{"formula": "NiHg2F6", "sg": "P-3, No. 147", "case": "ion: F, by: vacancy, directions: 1", "xc": "r2SCAN+U+rVV10 (on a learned potential's structures, which DFT didn't relax again where its forces were small, with any size correction from that potential's own relaxations)", "migration energy for vacancy-mediated F diffusion along the most favorable pathway [eV]": 0.27}
{"formula": "PrLaF6", "sg": "P321, No. 150", "case": "ion: F, by: vacancy, directions: 1", "xc": "r2SCAN+rVV10 (on a learned potential's structures, which DFT didn't relax again where its forces were small, with any size correction from that potential's own relaxations)", "migration energy for vacancy-mediated F diffusion along the most favorable pathway [eV]": 0.27}
{"formula": "PrCsF4", "sg": "R-3m, No. 166", "case": "ion: F, by: vacancy, directions: 1", "xc": "r2SCAN+rVV10 (on a learned potential's structures, which DFT didn't relax again where its forces were small, with any size correction from that potential's own relaxations)", "remark": "here with no correction for the supercell's size", "migration energy for vacancy-mediated F diffusion along the most favorable pathway [eV]": 0.14}
{"formula": "MnF2", "sg": "I41/amd, No. 141", "case": "ion: F, by: vacancy, directions: 1", "xc": "r2SCAN+U (on a learned potential's structures, which DFT didn't relax again where its forces were small, with any size correction from that potential's own relaxations)", "migration energy for vacancy-mediated F diffusion along the most favorable pathway [eV]": 0.16}